Simulation summary

Task: estimate the DFT (r2SCAN) result for Na3Au2Bi3 (#63).
Answer: compression modulus 35 GPa

Q: What does DFT (r2SCAN) give for the (0001) surface of CaCu5-type YFe5 (slab: large)?
A: The ΔE_O* (r2SCAN) is -2.185 eV.

Q: What does r2SCAN+U give for Cs4MnF6 (#167)?
A: The shear modulus G is 12 GPa and the elastic modulus is 32 GPa.

Task: estimate the DFT (r2SCAN) result for the (101) surface of Ge2BAs (I-42d).
Answer: surface energy γ 1.32 J/m2

Q: What does DFT (r2SCAN) give for ZrRuSi (P-62m)?
A: The shear modulus G is 108 GPa and the elastic modulus is 275 GPa.

Q: What does DFT (r2SCAN) give for Cu48GaSn15 (Fmm2)?
A: The atomic volume is 13.9 A^3/atom.

Task: estimate the r2SCAN+rVV10 result for neutral Vac_Se in Tl2HfSeS2 (#11) (Se-rich).
Answer: E_form 2.69 eV

Task: estimate the DFT (r2SCAN) result for Sm2FeIr3 (#166).
Answer: ρ 14.37 g/cc, energy above the convex hull of competing phases -38 meV/atom and Fermi-level density of states 0.50 per eV per atom